Within r²SCAN, Ca2CdZnSe4 (Amm2) is found to have a static dielectric constant of 8.
KNaMgZnP2 (Pmm2) was studied in r²SCAN, where its static dielectric constant equals 14.
Ag2Al2SSe3 (C2) was studied in r²SCAN, where its static dielectric constant equals 8.
CaSiTeO6 (P312) was studied in PBEsol, where its static dielectric constant equals 10.